DFT results

With r2SCAN+rVV10, we obtain for C₁₀H₁₄Cl₂CoN₂O₂ [P-1] a ⟨μ_spin(Co)⟩ including induced moments of 3 μ_B.
Calculations on SrVO₃ [I4/mcm] with r2SCAN+U yield a ⟨μ_spin(V)⟩ including induced moments of 1 μ_B.
Calculations on YFe₂O₄ [C2/m] with DFT-r2SCAN yield a ⟨μ_spin(Fe)⟩ including induced moments of 4.37 μ_B.
Calculations on Ba₂FeV₂O₉ [P2₁/m] with r2SCAN+U yield a ⟨μ_spin(Fe)⟩ including induced moments of 4 μ_B.
Calculations on henmilite (Ca₂Cu[B(OH)₄]₂(OH)₄) with r2SCAN+U yield a ⟨μ_spin(Cu)⟩ including induced moments of 1 μ_B.
Calculations on Ba₂ZnOsO₆ [Fm-3m] with DFT-r2SCAN yield a ⟨μ_spin(Os)⟩ including induced moments of 1.97 μ_B.
With r2SCAN+U, we obtain for Na₂FeO₄ (sodium ferrate(VI)) [Cmcm] a ⟨μ_spin(Fe)⟩ including induced moments of 2 μ_B.
Calculations on Sr2NiO3Cl [P4/nmm] with DFT-r2SCAN yield a ⟨μ_spin(Ni)⟩ including induced moments of 1 μ_B.
With DFT-r2SCAN, we obtain for BaFe2Si2 [I4/mmm] (remark: With all its spins parallel, the crystal lies 70 meV per spin above this order in r2SCAN, which is far less than in the model. So its spins don't follow the model, and none of these values can be relied on) a ⟨μ_spin(Fe)⟩ including induced moments of 1.97 μ_B.
Calculations on hexagonal silver nickel oxide [P6₃/mmc] with DFT-r2SCAN yield a ⟨μ_spin(Ni)⟩ including induced moments of 1 μ_B.
Calculations on Zr₂Co₂Au [P4/mbm] with DFT-r2SCAN yield a ⟨μ_spin(Co)⟩ including induced moments of 0.77 μ_B.
With DFT-r2SCAN, we obtain for TaV₄Sb₄ [I4/m] a ⟨μ_spin(V)⟩ including induced moments of 1.36 μ_B.